{"compound": "Ta₂N", "space_group": "P3̄m1", "method": "r²SCAN with spin–orbit coupling + Boltzmann transport", "remark": "the same calculation in r2SCAN missed its lab check", "phonon-limited electrical resistivity along a at 295 K [μΩ·cm]": 24.6, "electron-phonon resistivity at 295 K along [001] [μΩ·cm]": 13.4, "direction-averaged phonon-limited resistivity at 295 K [μΩ·cm]": 19.2}